DFT results

Compound; Space group; Functional; Result
orthorhombic Sn2K; Imma, No. 74; DFT (r2SCAN); "volumetric mass density 4.67 g/cm^3; cohesive energy E_c 2.69 eV/atom; total density of states (TDOS) at E_F 0.437 per eV per atom"
orthorhombic SnCaSr; Pnma, No. 62; r²SCAN+rVV10; "volumetric mass density 3.95 g/cm^3; energy above the lowest-energy combination of other phases -36 meV/atom; cohesive energy E_c 3.36 eV/atom"
orthorhombic ThP2; Pnma, No. 62; DFT (LDA); "TDDFT absorption depth at 30.4 nm 39.7 nm; TDDFT absorption depth at 58.4 nm 15.9 nm; TDDFT reflectance at 30.4 nm 0.91 %; TDDFT reflectance at 58.4 nm 6.4 %; absorption length ratio L_abs(30.4 nm)/L_abs(58.4 nm) 2.5"
rhombohedral gallium germanium telluride; R-3m, No. 166; QSGW with the vertex; "quasiparticle band gap from QSGW including vertex corrections 1.18 eV; lowest direct QP bandgap (QSGW incl. vertex correction) 1.18 eV"
rhombohedral Li7Si2; R-3m, No. 166; DFT (PBEsol); V/N 14.0 Å^3/atom
tetragonal Rh4CeB4; P42/nmc, No. 137; DFT (r2SCAN); V/N 11.8 Å^3/atom
half-Heusler SnAuMg; -; DFT (r2SCAN); net magnetization 0.00 μ_B/atom
trigonal TlSbO3; P-31c, No. 163; DFT (r2SCAN); "electron DOS mass 1.34 m₀; electron effective mass in the lightest direction 0.91 m₀; heaviest principal electron mass 4.55 m₀; energy of the next band above the CBM at the same k-point, relative to the CBM 0.10 eV; hole density-of-states effective mass 0.96 m₀; m_h* along the lightest direction 0.51 m₀"
rhombohedral NiKPo2; R-3m, No. 166; DFT (r2SCAN); "volumetric mass density 7.06 g/cm^3; energy above the lowest-energy combination of other phases 180 meV/atom; cohesive energy E_c 2.78 eV/atom; total density of states (TDOS) at E_F 0.39 per eV per atom"
orthorhombic Zn4Pd3; Immm, No. 71; r²SCAN+rVV10; enthalpy of formation -0.52 eV/atom
hexagonal Al4BaS7; P63mc, No. 186; DFT (r2SCAN); "volumetric mass density 2.85 g/cm^3; cohesive energy E_c 4.59 eV/atom"
monoclinic Sr2BaGe2N2; P21/m, No. 11; r²SCAN+rVV10; net magnetization 0.00 μ_B/atom
ilmenite-type magnesium metagermanate; -; DFT (r2SCAN); "effective hole mass m_h* along the direction of largest mass 4.86 m₀; splitting between the top two valence bands at the VBM 0.12 eV; minimum energy separation to the next conduction band for states near the CBM 2.90 eV; minimum splitting between the top two valence bands near the VBM 0.01 eV; absolute CBM offset between spin channels 0.00 eV; energy separation between the VBM and the opposite-spin valence band edge 0.00 eV"
monoclinic NbRbOI4; C2, No. 5; DFT (r2SCAN); "electron DOS mass 2.54 m₀; electron effective mass in the lightest direction 0.80 m₀; heaviest principal electron mass 5.19 m₀; energy of the next band above the CBM at the same k-point, relative to the CBM 0.91 eV; hole density-of-states effective mass 3.04 m₀; m_h* along the lightest direction 0.42 m₀"
orthorhombic Rh3Ru2Sr2B4; Fmmm, No. 69; DFT (PBEsol); enthalpy of formation -0.46 eV/atom
CaTeO4; Pbcn; DFT (r2SCAN); calculated energy gap 3.22 eV